Q: What does rev-vdW-DF2 give for the band of the Si-N stretch of NH bonded to two Si (mixed with the Si-F stretch of F bonded to Si; one mode per cell) on amorphous Si3N4 with 4.3 F and 4.3 NH per nm² (1.2 nm² cell) (remark: not checked against measurements; one small patch, and a learned potential made the glass)?
A: The per-cell infrared absorption intensity for light polarized normal to the surface is 2.0 km/mol.

Q: What does r²SCAN ΔSCF on r²SCAN+rVV10 geometries give for a surface Hf atom (bonded to 5 O, and to 2 Cl of the adsorbate; 0.8 Å below the adsorbate-free surface's top heavy atom) beside intact adsorbed Si2Cl6 on clean monoclinic HfO2(001) surface (coverage 0.95 per nm²) (remark: its lab check passed, but had no case like this; the surface is metastable, as it has a lower form; at best metastable, as a reacted form is lower; less sure for a transition metal in a compound)?
A: The Hf 4f7/2 BE shift from the substrate signal is 0.15 eV, the initial-state term of ΔE_B(Hf 4f7/2) relative to the substrate line is 0.14 eV and the Hf 4f7/2 core-level shift from the substrate line (final-state part only) is 0.01 eV.

Q: What does r2SCAN give for the Ca-H pair (Ca(Al)–H(i)) in aluminum nitride (net spin 0 μB at charge 0 and 1 μB at charge -1, in a metastable form at charge -1) (remark: one charge is never the lowest (negative U))?
A: The mass-weighted atomic displacement between the relaxed 0 and -1 charge states is 1.67 amu^½ Å and the maximum ionic displacement between the 0 and -1 charge states is 0.65 Å.

Task: estimate the ωB97X-D3(BJ) result for the gas-phase oxidative addition of CH3CH2I to Pt(CH3)2(CO) to form Pt(C2H5)(CH3)2I(CO) (remark: the path may end in a higher isomer of the product).
Answer: molar reaction entropy Δ_rS at T = 298 K and p = 1 bar -180.9 J/(mol K) and zero-point energy difference (products minus reactants) 7.7 kJ/mol

Task: estimate the G0W0@ωB97X-D3(BJ)//ωB97X-D3(BJ) result for gaseous CrI3 (name: chromium triiodide) (remark: not checked against measurements).
Answer: vertical ionization energy from occupied level 1 (counted from the HOMO, degenerate levels as one) 9.4 eV, vertical ionization energy from occupied level 2 (counted from the HOMO, degenerate levels as one) 9.4 eV, vertical ionization energy from occupied level 3 (counted from the HOMO, degenerate levels as one) 9.7 eV, vertical ionization energy from occupied level 4 (counted from the HOMO, degenerate levels as one) 10.2 eV, vertical ionization energy from occupied level 5 (counted from the HOMO, degenerate levels as one) 10.5 eV and vertical ionization energy from occupied level 6 (counted from the HOMO, degenerate levels as one) 10.5 eV

Task: estimate the CCSD(T)//ωB97X-D3(BJ) result for the gas-phase dissociative ionization e⁻ + SnH2(NMe2)2 → SnH(NMe2)2 + H⁺ + 2 e⁻ (remark: not checked against measurements).
Answer: E_th (thermochemical, 0 K) 16.60 eV

Task: estimate the r2SCAN result for an O atom (bonded to 2 In and 1 Ga; 3.13 Å from the defect) at an O vacancy (charge 0; the missing O was bonded to 3 In and 1 Ga; nearest metals Ga at 1.8 Å, In at 2.0 Å, In at 2.0 Å, In at 2.8 Å and In at 3.6 Å) in amorphous In-Ga oxide (In:Ga = 1:2) (remark: such values missed their lab check; a learned potential made the glass).
Answer: C_Q (e²qQ/h) of ¹⁷O 5.56 MHz and EFG tensor asymmetry 0.50

Q: What does r²SCAN+rVV10 give for a C atom (bonded to 2 H, C and Zn, and to Ta of the surface; one of 2 alike) of intact adsorbed ZnEt2 on bare, distorted (100) surface of cubic TaN (coverage 0.65 per nm²) (remark: the thin slab distorts; the surface is metastable, as it has a lower form)?
A: The internuclear distance of the carbon-hydrogen bond is 1.10 Å, the d_C-C is 1.53 Å, the internuclear distance of the carbon-zinc bond is 1.99 Å, the C–Ta bond length to the surface is 2.81 Å and the perpendicular height above the outermost heavy atom of the adsorbate-free substrate is 2.1 Å.